According to r2SCANh, zircon-type NbBO4 has a calculated E_gap of 4.03 eV. According to DFT (r2SCAN), cubic LaCu3Al4O12 [Im-3] has a ΔE_f of -2.37 eV per atom. At the DFT (r2SCAN) level, Ru3B2 [P63/mmc] shows a calculated E_gap of 0.00 eV. According to DFT (r2SCAN), orthorhombic Ba3ZnO [Pnma] has a modulus of rigidity of 15 GPa and a modulus of elasticity of 39 GPa. At the r2SCANh level, tetragonal ZnGa14GeN16 [P-4m2] shows a mean atomic volume of 11.3 Å^3/atom. At the hybrid DFT (HSE06) level, monoclinic LuScAl2O6 [P2_1/m] shows a calculated E_gap of 6.80 eV. At the DD-r2SCANH with spin-orbit coupling level, cubic Mo4SiSe8 [F-43m] shows a difference between the lowest direct and fundamental band gaps (E_dir − E_g) in DD-r2SCANH of 0.34 eV. According to DFT (r2SCAN), a monoclinic NiPtSi2(111) slab [P2_1/m] (no spin) has a specific surface energy of 1.45 J/m2. According to DFT (r2SCAN), monoclinic Sr5Si2N6 [C2/c] has a calculated density of 4.45 g/cm3, a decomposition energy ΔE_d (compound minus competing phases) of -57 meV per atom and a cohesive energy per atom of 4.81 eV per atom. At the r2SCAN+rVV10 level, cubic Y4GeSe8 [F-43m] shows a ΔE_f of -1.59 eV per atom. According to DFT (r2SCAN), trigonal BiAl(BO3)2 [P-31c] has a calculated density of 5.74 g/cm3, a decomposition energy ΔE_d (compound minus competing phases) of 11 meV per atom and a cohesive energy per atom of 6.00 eV per atom. According to r2SCAN+rVV10, hexagonal La5Ge3 [P6_3/mcm] has a mean atomic volume of 30.2 Å^3/atom. According to DFT (r2SCAN), tetragonal sodium disilicate [I4/m] has a magnetic moment per atom of 0.00 μ_B/atom. According to DFT (r2SCAN), monoclinic LiCuZnGeO4 [Pc] has a ΔE_f of -1.59 eV per atom. According to r2SCAN+U, rhombohedral LiZn7Ni7AlO16 [R3m] has a magnetic moment per atom of 0.06 μ_B/atom. According to r2SCAN+rVV10, monoclinic Ba2ZrTiS6 [Pc] has a magnetic moment per atom of 0.00 μ_B/atom. According to hybrid DFT (HSE06), rhombohedral CdInPTe [R3m] has a calculated direct band gap of 0.59 eV and a calculated band gap in the presence of spin-orbit coupling of 0.32 eV. At the SCAN level, NiAs-type MgTe [P63/mmc] shows a calculated density of 4.83 g/cm3. In the lab, MgTe (wurtzite, P63mc) shows a density of 3.86 g/cm³ (calculated density). According to DFT (r2SCAN), tetragonal Cu2Hg2Zn [I4/mmm] has a magnetic moment per atom of 0.00 μ_B/atom. According to r2SCAN+U, MnW7O24 [P-1] (remark: the magnetic order is undecided) has a magnetic moment per atom of 0.00 μ_B/atom. At the DFT (r2SCAN) level, a neutral nickel vacancy (V_Ni) in monoclinic ScTi3Ni3Pt9 [C2/m] shows a vacancy-induced change in total magnetic moment of -0.33 μB. According to DFT (r2SCAN), a C40 tantalum disilicide(11-22) slab has a work function of 4.56 eV. As measured, TaSi2 (P6222) has a work function of 4.71 eV (298 K). At the r2SCAN+rVV10 level, a tetragonal KTl3F4(113) slab [P4/nmm] shows a specific surface energy of 0.29 J/m2. According to DFT (r2SCAN), beta-molybdenum digermanide [I4/mmm] has a calculated density of 8.88 g/cm3, a decomposition energy ΔE_d (compound minus competing phases) of 47 meV per atom, a cohesive energy per atom of 4.56 eV per atom and a D(E_F) of 0.12 per eV per atom. Measurements on MoGe2 (I4/mmm) find a density of 8.91 g/cm³ (β, MoSi2 type, X-ray). According to r2SCAN+rVV10, trigonal KCa4Hg2TlC16 [P-3m1] has a modulus of rigidity of 58 GPa and a modulus of elasticity of 142 GPa. According to DFT (r2SCAN), tetragonal BaLaAlTiO6 [P4_2/mmc] has a mean atomic volume of 11.8 Å^3/atom. According to DFT (r2SCAN), Mg2InN [Pmmn] has a magnetic moment per atom of 0.00 μ_B/atom. At the DFT (r2SCAN) level, orthorhombic AgRh2F7 [Imma] shows a calculated density of 5.03 g/cm3, a decomposition energy ΔE_d (compound minus competing phases) of 63 meV per atom and a cohesive energy per atom of 3.62 eV per atom. According to DFT (r2SCAN), orthorhombic Hf2SbN2 [Fddd] has a mean atomic volume of 19.3 Å^3/atom. According to DD-r2SCANH with spin-orbit coupling, orthorhombic CuBe2P2N5 [C222_1] has a calculated E_gap of 3.80 eV. At the RPBE level, the (10-110) surface of Zr5C4N [R-3m] shows a RPBE ΔE_ads(*N) of -0.24 eV. According to DFT (r2SCAN), a tetragonal Hf6Os4Au3(001) slab [I4/mmm] has a work function of 4.75 eV.